Computed values

- Al2GaInO6 (Cm), neutral V(O) (next to 3 Al and 1 Ga), 30-atom supercell, elemental reference states: MACE-MPA-0 (machine-learned potential) (remark: doubtful: it relaxed to a cell whose proportions differ from the given one's by over 8%) ΔEf 4.95 eV
- NbTaN2 (P-6m2): PET-OMAD-S (machine-learned potential) lowest zone-center optical phonon frequency (negative if imaginary) 103.3 cm^-1
- LaIrSi3 (I4mm), (100) surface, 4.3 Å film: vdW-DF2 (remark: doubtful: it includes the strain energy of another functional's geometry) surface energy 0.99 J m⁻²
- HgMgSe2 (P3m1), neutral V(Se) (next to 3 Hg and 1 Mg), 36-atom supercell, elemental reference states: SevenNet-0+D3(BJ) (machine-learned potential) ΔEf 1.28 eV
- Sn4GeSi3 (R3m), B(Si) (next to 3 Ge and 1 Si), biaxial ε∥ = +1% on (0001), doping level 1/12: r2SCAN density of states N(E) averaged over approximately EF ± 0.4 eV 0.133 states/eV per atom
- Ga3AlPAs2Sb (Cm): PBE (remark: doubtful: the gap is so narrow that the bands may be inverted) mh* (harmonic average over directions) 0.076 m0
- NbC (P6_3/mmc), (0001) surface, 8.9 Å thin film: revPBE computed band-gap energy 0.00 eV [lab value: bulk NbC (NaCl type, Fm-3m): band gap 0 eV (a metal, no gap)]
- SnGeSe2, sheet: HSE06 (remark: doubtful) valence band maximum below the vacuum level 5.15 eV
- VSn2 (Fddd), Sb substituting for Sn (site 2 of 2), 12.5% Sb: PBE density of states N(E) averaged over approximately EF ± 0.4 eV 0.697 states/eV per atom
- Al4PAs2Sb (R3m), (11-20) surface, 8.1 Å thin film: MACE-MPA-0 (machine-learned potential) surface energy 0.58 J m⁻²
- NiRuMo (C2/m): PBEsol density of states N(E) averaged over approximately EF ± 0.2 eV 1.057 states/eV per atom
- YSc2AlN4 (Cm), (010) surface, 6.3 Å film: HSE06 computed band-gap energy 2.47 eV
- WVN2 (Imm2), (1 0 0) surface, 7.1 Å thin film: MACE-MPA-0 (machine-learned potential) surface energy 2.04 J m⁻²
- TiHfSi4 (C2/m), Al(Si) (next to 3 Hf, 4 Si and 1 Ti), 4.17% Al doping: PBE density of states N(E) averaged over approximately EF ± 0.4 eV 0.266 states/eV per atom
- Sn3Ga2In (I-4m2): LDA E_f 0.06 eV/atom
- CaBaF2Cl2 (Imma): PBE+D4 (remark: doubtful: it includes the strain energy of another functional's geometry) E_f -3.32 eV/atom
- Ga2AlP2Sb (I-4m2): PBEsol computed band-gap energy 0.42 eV
- CrCsS2 (R-3m), P(S), 1 of 14 replaced: PBEsol net spin magnetization integrated over the cell 20 μB, maximum atom-resolved spin moment 2.714 μB
- WTaO4 (Cmmm), (1 0 0) surface, 7.0 Å thin film: PBEsol surface energy 1.49 J m⁻²
- PbBrI (R3m), 2D form, 1 layer thick: HSE06@PBE computed minimum direct band gap 3.853 eV
- MgZn4O5 (I-4), (100) surface, 3.6 Å film: r2SCAN valence band maximum below the vacuum level 6.56 eV
- FeTeS (Pmn2_1), (0 1 0) surface, 4.9 Å thin film: MACE-MPA-0 (machine-learned potential) surface energy 0.60 J m⁻²
- SnRb2Br5Cl (I4mm): PBE (remark: doubtful) mh* (harmonic average over directions) 1.289 m0
- Ag3Mg, (111) slab, about 7 Å thick, with titanium in place of the outermost magnesium: PBEsol net magnetic moment μ 0.31 Bohr magnetons per atom